First-principles data

Calculations on Al_Hf in ordered Hf0.5Zr0.5O2 [Cmmm, orthorhombic] with r2SCAN (remark: this charge state isn't settled) yield a local moment on the Al atom (charge +2, in its PAW sphere) of -0.01 μB.

With r2SCAN, we obtain for Al_Ta in LiNbO3-type lithium metatantalate (remark: this charge state isn't settled) a local moment on the Al atom (charge +3, in its PAW sphere) of 0.00 μB and a local moment on the Al atom (charge +1, in its PAW sphere) of 0.00 μB.